DFT results

HfO2 [Pca21], F on O's site next to Ti on Hf's site, in its lowest form at each charge
functional: DD-r2SCAN
remark: the supercell may bias an open shell's anisotropy; not checked against measurements
lowest eigenvalue of the elastic dipole tensor in charge state 0 (positive for lattice expansion): -4.6 eV
middle principal value of the elastic dipole tensor P_ij at q = 0 (positive = expands the crystal): -1.4 eV
largest eigenvalue of the defect force-dipole tensor at charge 0 (positive when the defect expands the lattice): 0.3 eV

β-SiC, point defect B(C), ground-state structure at each charge state q
functional: DD-r2SCAN
remark: not checked against measurements
lowest eigenvalue of the elastic dipole tensor in charge state 0 (positive for lattice expansion): 2.0 eV
middle principal value of the elastic dipole tensor P_ij at q = 0 (positive = expands the crystal): 9.8 eV
largest eigenvalue of the defect force-dipole tensor at charge 0 (positive when the defect expands the lattice): 9.8 eV